Q: What does r2SCAN+rVV10 give for the band of the O-H stretch of weakly hydrogen-bonded OH bonded to Si (one mode per cell) at the reacting site after the step O-H* + SiHCl3 → O-SiHCl2* + HCl on amorphous SiO2 surface model (OH coverage = 4.1 nm⁻²) (1.5 nm² cell) (remark: not checked against measurements; one small patch, and a learned potential made the glass; the product may have lower forms)?
A: The infrared intensity (per cell, field normal to the surface) is 16 km/mol.

Task: estimate the DFT-r2SCAN result for an O atom (bonded to 3 Ga and 1 Zn; to 2 Ga and 1 Zn without the defect; 3.88 Å from the defect) at an O vacancy holding one H (charge -1; as H on metal; the missing O was bonded to 1 In and 2 Ga; nearest metals Ga at 1.6 Å, Ga at 2.2 Å, In at 2.5 Å, Ga at 2.7 Å and Ga at 3.5 Å) in amorphous In-Ga-Zn-O (In:Ga:Zn = 2:3:1) (remark: such values missed their lab check; a learned potential made the glass; it may ionize in a larger cell; metals trap two of the electrons, and in HSE06 such forms are almost never as stable as charge +1; the sign means little, as η is near 1).
Answer: quadrupole coupling C_Q of ¹⁷O 2.33 MHz and field-gradient asymmetry η 0.96

Q: What does DFT-r2SCAN give for antipolar orthorhombic (Pbca) HfO2 with Sm on 18.8% of the cation sites and compensating vacancies on 4.69% of the O sites (stress-free, one quasi-random Hf26Sm6O61 cell) (remark: not checked against measurements; a more distorted form of the stress-free antipolar phase is lower)?
A: The shortest edge of the pseudocubic cell is 5.122 Å, the middle edge of the pseudocubic cell is 5.162 Å and the longest edge of the pseudocubic cell is 5.261 Å.

Task: estimate the r2SCAN+rVV10 result for Y,Ta-codoped polar orthorhombic ZrO2 (Pca2₁) with 6.25% Y and 6.25% Ta on the cation sites ((001) film at -2% biaxial strain, one quasi-random Zr28Y2Ta2O64 cell).
Answer: mean Bader charge of Y 2.24 e, mean Bader charge of Zr 2.69 e, mean Bader charge of Ta 3.04 e and mean Bader charge of O -1.34 e

Task: estimate the DFT-r2SCAN result for substitutional Y (Y_Si) in Si.
Answer: unpaired electrons (charge +1) 0.0, unpaired electrons (charge 0) 1, unpaired electrons (charge -1) 0.0 and local moment on the Y atom (charge 0, in its PAW sphere) 0.08 μB

Q: What does LC-ωPBE + transition-state theory with a kT/h prefactor give for a near-interface Si dangling bond backed by three C, SiO2 on 4H-SiC(11-20) (0.8 Å into the 4H-SiC from interface 1, total charge 0, reaction: Si• + H2 → Si-H + H) (remark: one path at one site in one model; the same calculation in HSE06 missed its lab check)?
A: The log10 of the zero-point-corrected forward rate per second (at 125 °C) is 5.9 and the log10 of the zero-point-corrected forward rate per second (at 400 °C) is 9.0.

Task: estimate the HSE06 on r2SCAN geometries result for a Zn atom (bonded to 4 O at 1.90 to 2.04 Å) in amorphous Ga-Zn oxide (Ga:Zn = 2:1) (defect-free, quenched sample 2) (remark: such values missed their lab check; a learned potential made the glass; the sign means little, as η is near 1).
Answer: quadrupole coupling C_Q of ⁶⁷Zn 16.6 MHz

Task: estimate the ωB97M-V//r2SCAN+rVV10 result for the reaction NH2* + H2S → SH* + NH3 (surface group's replacement) on GaN (10-10) surface, NH2:Ga = 1:1 and H:N = 1:1 in the top layer, NH2 on Ga and H on N (0.99 nm² cell) (remark: not checked against measurements).
Answer: adsorption energy before reaction (negative if bound) -0.34 eV, reaction energy (from the separated reactants to the separated products) -0.41 eV, reaction energy (from the separated reactants to the separated products, at the best site found) -0.62 eV, reaction energy (from the separated reactants to the adsorbed products, before desorption) -0.85 eV and desorption energy of the gaseous product 0.44 eV

Q: What does r2SCAN with HSE06 band edges give for an As-on-N substitution (As_N) in InN (with chemical potentials relative to the elements of -0.78 eV for As and -0.2 eV for N) (remark: an unsure finite-size correction; not converged with the cell's size; not checked against measurements)?
A: The formation energy with Fermi level at valence band top (charge +1) is 1.36 eV and the formation energy with Fermi level in mid gap is 1.70 eV.

Q: What does r2SCAN-D4/SMD//B3LYP-D4 give for Ge–Si hydrolysis (cluster: GeH(SiH3)F-SiH3, model for: SiGe, reagent and solvent: water) (3 further explicit waters, in pure water, an alternative to the lowest path found, direct path with no adduct) (remark: this method missed its lab check; ωB97M-V's barriers for Ge and SiGe are far above those from measured etch rates)?
A: The Gibbs energy barrier at 25 °C (largest rise from the reactants or any minimum reached first) is 156.8 kJ/mol.

Q: What does optB88-vdW//rev-vdW-DF2 give for the reaction Al(CH3)(Cp)* → Al(CH3)* + (Cp)* on Al-terminated Al3Ti(110) (remark: this method puts whole depositions too far uphill)?
A: The reaction energy (each species adsorbed separately) is -0.06 eV.

Q: What does HSE06 on r2SCAN geometries give for an O atom (bonded to 2 Ga and 1 Zn at 1.82 to 2.07 Å) in amorphous InGaZnO4 of low density (5.53 g/cm³) (defect-free, quenched sample 2) (remark: such values missed their lab check; a learned potential made the glass)?
A: The quadrupole coupling C_Q of ¹⁷O is -5.56 MHz.

Q: What does PBEsol ΔSCF on r2SCAN+rVV10 geometries give for an O atom (in C4CoO4; bonded to C; O-C 1.15 Å; one of 6 alike) of reacted Co2(CO)8 (split into 2 × C4CoO4 (on Co and Si)) on bare CoSi2(111), ending in a Si-Co-Si trilayer (coverage 0.91 per nm²) (remark: its lab check passed, but had no case like this; other products may be lower)?
A: The core-level O 1s binding energy (from the Fermi level, calibrated to one measured line) is 532.67 eV.

Q: What does transition-state theory on r2SCAN+rVV10 give for the reaction Si-CH3 + NH3 → Si-NH2 + CH4 of one molecule with one Si-CH3 bond in organosilicate glass (SiCOH) with two methyl groups to three Si (modelled as Si27C18O45H54) (at one 1.83 Å bond picked as typical, with the attacked Si bonded to 3 O and 1 C, and the leaving C to 3 H and 1 Si at angles of 108°, 111° and 113° to the bond) (remark: not checked against measurements; the glass is a bond-switching model; no tunnelling or back reaction)?
A: The log10 of the prefactor in s⁻¹ (including the zero-point term, 25 °C) is 14.2, the log10 of the rate constant in s⁻¹ (once the molecule is beside the bond, 400 °C) is -6.2, the log10 of the rate per bond in s⁻¹ (in equilibrium with the gas at 1 bar, 400 °C) is -11.2, the log10 of the prefactor in s⁻¹ (including the zero-point term, 400 °C) is 13.0, the log10 of the rate constant in s⁻¹ (once the molecule is beside the bond, 900 °C) is 1.6 and the log10 of the rate per bond in s⁻¹ (in equilibrium with the gas at 1 bar, 900 °C) is -3.9.

Task: estimate the DD-PBE0 on HSE06 geometries result for a Hf interstitial (Hf_i) in monoclinic HfO2 [#14] (charge +1, spin 1/2, about C1 symmetry, nucleus: Hf with 7 O at 2.11 to 2.26 Å and 1 Hf at 2.72 Å, 2.72 Å from the atom with the most spin) (remark: hardly checked against measurements for such a metal; the orbital term is left out, and may be large; the isotropic part lacks core polarization).
Answer: isotropic ¹⁷⁷Hf hyperfine coupling a 82.4 MHz and axial ¹⁷⁷Hf hyperfine coupling b (A∥ = a + 2b) 12.8 MHz

Task: estimate the r2SCAN ΔSCF on r2SCAN+rVV10 geometries result for a C atom (bonded to 3 H and C) of intact adsorbed EtI on clean Ru(0001) surface (coverage 0.99 per nm²) (remark: not checked against measurements; at best metastable, as a reacted form is lower).
Answer: core-level C 1s binding-energy shift (relative to C bonded to 3 H and C in gaseous EtI, after adding the adsorbate-free surface's work function) -1.22 eV, initial-state part of the C 1s shift (relative to C bonded to 3 H and C in gaseous EtI, after adding the adsorbate-free surface's work function) 1.01 eV and final-state (screening) part of the C 1s shift (relative to C bonded to 3 H and C in gaseous EtI, after adding the adsorbate-free surface's work function) -2.23 eV

Q: What does DFT-r2SCAN give for a Zn atom (neighbours O at 1.96, 1.97, 2.01 and 2.05 Å; nearest metal Ga at 2.91 Å; 2.12 Å from the defect) at an O vacancy (charge +2; the missing O was bonded to 2 In and 2 Zn; nearest metals Zn at 1.8 Å, Zn at 2.1 Å, In at 2.3 Å, In at 2.7 Å and Ga at 3.3 Å) in amorphous In-Ga-Zn-O (In:Ga:Zn = 2:1:1) (remark: such values missed their lab check; a learned potential made the glass; includes a lasting rearrangement of the glass)?
A: The quadrupole coupling C_Q of ⁶⁷Zn is 17.5 MHz and the field-gradient asymmetry η is 0.43.

Task: estimate the DFT-PBEsol result for C at the coincidence-site interface formed by Ru(0001) and low (α) quartz SiO2(0001) with O termination (one solute atom per 0.82 nm², matched at 13:4 surface cells, rotated by 13.9°, SiO2 strained by -0.9% and -0.9%) (remark: the same calculation in r2SCAN missed its lab check; an idealized interface, with no sites tried inside the SiO2; the fracture surfaces are metastable; the bare oxygen-rich face may have a lower form).
Answer: Rice-Wang change in the work of separation per solute atom (negative if embrittling) (solute on the Ru fracture surface) -0.48 eV

Task: estimate the transition-state theory on ωB97M-V//r2SCAN+rVV10 result for HCOOH adsorbed on amorphous Si3N4 with surface densities of 4.3 NH2 and 4.3 NH per nm² (1.16 nm² cell, gas at 10 Pa) (remark: not checked against measurements; one patch of a glass that a learned potential made; the slab has a lower form).
Answer: log10 of the equilibrium fractional coverage by the intact molecule, ignoring reactions (250 °C) -4.9

Task: estimate the r2SCAN-D4/SMD//B3LYP-D4 with 12 explicit outer waters result for the aqueous half-reaction [CrO2F3]⁻ + H2O + 3 H⁺ + 3 e⁻ ⇌ [CrF3(OH)(H2O)2]⁻ (remark: the method's mean absolute error on like measurements is 0.30 V).
Answer: standard reduction potential vs SHE 1.29 V

Q: What does CCSD(T)//ωB97X-D3(BJ) give for the gas-phase dissociative ionization e⁻ + HfCl2 → HfCl⁺ + Cl + 2 e⁻ (remark: not checked against measurements; spin-contaminated)?
A: The thermochemical threshold energy at 0 K is 12.23 eV.

Q: What does DFT-r2SCAN give for an interstitial Li atom in a-SiC:H with 42% H (charge +1, mean over cells) (remark: not checked against measurements; the glass is a bond-switching model)?
A: The barrier to migrate 10 Å from its lowest site is 0.57 eV.

Q: What does B2GP-PLYP-D3(BJ)//ωB97X-D3(BJ) give for gaseous Ni(NMe2) (name: (dimethylamido)nickel) (remark: not checked against measurements; the double hybrid and the other functionals disagree; spin-contaminated; an electronic state is unsure)?
A: The vertical ionization energy is 5.93 eV and the adiabatic ionization energy is 5.87 eV.

Task: estimate the harmonic transition-state theory on optB88-vdW//rev-vdW-DF2 result for the reaction RuO4* → RuO3* + O* on Al-terminated RuAl(100) precovered with 4.7 C2H5 per nm² (1.07 nm² cell) (remark: the same calculation in rev-vdW-DF2 missed its lab check on clean surfaces' barriers; the layer rearranges into a higher form than its reference, and a lower one may exist; only an estimate, as no saddle converged; may be too fast, as any rise to the separated fragments isn't counted).
Answer: log10 of the forward rate constant in s⁻¹ (200 °C) 10.9, log10 of the forward rate constant in s⁻¹ (300 °C) 11.2, log10 of the forward rate constant in s⁻¹ (400 °C) 11.4 and log10 of the reaction probability per collision from the gas (300 °C, if the layer doesn't block it) 0.0